Calculated properties

[In(C3H7NO2)(OH)(H2O)4]2+ (solvent: water), octahedral, singlet, ligand bound by 1 carboxyl O, protonated at amine N; ligand, in any protonation state: L-alaninate | B3LYP-D4/C-PCM with 12 explicit outer waters (remark: a structure keeps a stray imaginary mode) | d_av(In–O_carboxyl) 2.188 Å | mean bond length ⟨In–OH⟩ 2.107 Å | average In–O distance to the coordinated water molecules 2.223 Å | no. of H-bonds donated to outer H₂O 9 | number of hydrogen bonds accepted from outer-sphere water molecules 2